Computed values

Calculations on the reaction Al(CH3)3* → Al(CH3)2* + CH3* on Al-terminated RuAl(100) precovered with 3.1 (Cp) per nm² (1.61 nm² cell) with optB88-vdW//rev-vdW-DF2 (remark: the same calculation in rev-vdW-DF2 missed its lab check on clean surfaces' barriers; the barrier may be far too high, as the path may not begin at the reactant's lowest pose) yield an intrinsic activation energy of the surface step, from the adsorbed reactant of 1.66 eV and a transition-state energy referenced to the vapour-phase reactant of 0.85 eV.